Calculated properties

delafossite PdCoO2 (R-3m)
functional: DFT-r2SCAN
remark: doubtful
density of states within about 0.2 eV of the Fermi level: 0.125 states/eV per atom

Ca2FeO3Cl (P4/nmm), atomically thin sheet, 1-layer
functional: PBE+D3(BJ)
density of states within about 0.2 eV of the Fermi level: 0.375 states/eV per atom
spin polarisation near the Fermi level: -71.92 %
largest spin moment on one atom: 3.421 μB

NbSi2C3 (P3m1), (11-20) slab, t_film = 7.9 Å
functional: DFT (LDA)
density of states within about 0.2 eV of the Fermi level: 0.261 states/eV per atom

face-centered cubic Ir, (1 1 0) slab, t_film = 8.1 Å
functional: r2SCAN+rVV10
density of states within about 0.2 eV of the Fermi level: 1.151 states/eV per atom

CoNi2Al2 (Imm2), (0 1 0) slab, t_film = 7.0 Å
functional: DFT-PBE
density of states within about 0.2 eV of the Fermi level: 1.150 states/eV per atom

ZrSnSe4 (P2/m)
functional: DFT (LDA)
density of states within about 0.2 eV of the Fermi level: 0.258 states/eV per atom

TiHfCN (R3m), (11-20) slab, t_film = 4.7 Å
functional: vdW-DF-cx
density of states within about 0.2 eV of the Fermi level: 0.359 states/eV per atom

Pt2Al3 (P-3m1)
functional: DFT-PBEsol
density of states within about 0.2 eV of the Fermi level: 0.176 states/eV per atom

AuAl, film with its surfaces parallel to the (001) planes, ≈12 Å thick, Al → Cd substitution at the outermost Al sites
functional: DFT-PBEsol
density of states within about 0.2 eV of the Fermi level: 0.292 states/eV per atom

Pb3Si2C3 (P3m1)
functional: DFT (LDA)
density of states within about 0.2 eV of the Fermi level: 0.160 states/eV per atom

HfTiSi4 (Amm2)
functional: RPBE
density of states within about 0.2 eV of the Fermi level: 0.235 states/eV per atom

B2 HfRu (Pm-3m), (1 1 0) slab, t_film = 11.4 Å
functional: DFT-PBEsol
density of states within about 0.2 eV of the Fermi level: 0.590 states/eV per atom

FeNiB2 (Pmn21), (1 0 0) slab, t_film = 9.2 Å
functional: DFT-PBEsol
remark: doubtful
density of states within about 0.2 eV of the Fermi level: 0.428 states/eV per atom

C49 TiSi2 (Cmcm), (1 0 0) slab, t_film = 5.3 Å
functional: DFT-PBEsol
density of states within about 0.2 eV of the Fermi level: 0.846 states/eV per atom

LiAl3, film with its surfaces parallel to the (111) planes, ≈12 Å thick, Al → Mg substitution at the outermost Al sites
functional: DFT-PBEsol
remark: doubtful
density of states within about 0.2 eV of the Fermi level: 0.349 states/eV per atom

GeSe2 (P-3m1), atomically thin sheet, N = 4 layers
functional: RPBE+D3
density of states within about 0.2 eV of the Fermi level: 0.222 states/eV per atom